- Cd$_3$HgS$_3$Se (P3m1, trigonal): Stillinger-Weber (force field) lowest Γ-point phonon frequency excluding acoustic modes (imaginary reported as negative) 46.90 1/cm
- Fe$_3$Mn (Cmmm, orthorhombic): DFT-PBEsol (remark: doubtful) lowest Γ-point phonon frequency excluding acoustic modes (imaginary reported as negative) 123.7 1/cm
- Al$_6$CuPt$_2$ (I4/mmm, tetragonal), under biaxial strain of +0.75% in the (001) plane: EAM (force field) lowest Γ-point phonon frequency excluding acoustic modes (imaginary reported as negative) -33.48 1/cm
- Ru, under biaxial strain of +3% in the (10$\bar{1}$0) plane: GFN1-xTB (tight binding) lowest Γ-point phonon frequency excluding acoustic modes (imaginary reported as negative) 117.4 1/cm
- CoIrSi$_2$ (P4/mmm, tetragonal): PET-OMat-S (machine-learned potential) (remark: doubtful: it relaxed to a cell whose proportions differ from the given one's by over 8%) lowest Γ-point phonon frequency excluding acoustic modes (imaginary reported as negative) 20.09 1/cm
- Al$_2$AsP (R3m, rhombohedral), (0001)-plane biaxial strain: +3%, cell clamped out of plane: DFT-PBEsol lowest Γ-point phonon frequency excluding acoustic modes (imaginary reported as negative) 90.52 1/cm, average high-frequency dielectric constant 9.181
- BiSbSeTe$_2$ (P2$_1$/m, monoclinic), under biaxial strain of +0.8% in the (010) plane: PBE+D3(BJ) lowest Γ-point phonon frequency excluding acoustic modes (imaginary reported as negative) 37.87 1/cm
- Cd$_3$Pt$_3$SbSn (Pm, monoclinic): PET-OMat-S (machine-learned potential) lowest Γ-point phonon frequency excluding acoustic modes (imaginary reported as negative) 42.10 1/cm
- Li$_2$MoO$_6$Ti (R3, rhombohedral): PET-OMAD-S (machine-learned potential) lowest Γ-point phonon frequency excluding acoustic modes (imaginary reported as negative) 164.3 1/cm
- body-centered cubic Ag$_3$O$_4$P: DFT-PBEsol lowest Γ-point phonon frequency excluding acoustic modes (imaginary reported as negative) -48.37 1/cm
- CuInO (P$\bar{4}$2m, tetragonal): DFT-PBEsol lowest Γ-point phonon frequency excluding acoustic modes (imaginary reported as negative) -36.26 1/cm
- MgInAlO4 (R3m): DFT-PBEsol lowest Γ-point phonon frequency excluding acoustic modes (imaginary reported as negative) 121.5 1/cm